Computed values

Compound; Theory; Remark; Gibbs adsorption energy within the harmonic approximation at 200 °C and 10 Pa [eV]; Gibbs adsorption energy within the harmonic approximation at 300 °C and 10 Pa [eV]; Gibbs adsorption energy within the harmonic approximation at 400 °C and 10 Pa [eV]
PtI2* on Si-terminated PtSi(011) (setting with b < a < c); optB88-vdW//rev-vdW-DF2; the same calculation in rev-vdW-DF2 missed its lab check on binding energies; -3.16; -2.89; -2.62
CH3C(CH2)CH3 adsorbed on Al-terminated Al3Ti(110); rev-vdW-DF2; this method missed its lab check on binding energies; 0.64; 0.87; 1.09
SiHCl3 on Si-terminated Mo5Si3(110); rev-vdW-DF2; this method missed its lab check on binding energies; 0.79; 1.02; 1.25
SiH3Cl adsorbed on Si/Ti-terminated C54-TiSi2(131) (axes a < b < c); optB88-vdW//rev-vdW-DF2; "the same calculation in rev-vdW-DF2 missed its lab check on binding energies; some starts fell apart, so it may be short-lived"; -0.31; -0.07; 0.18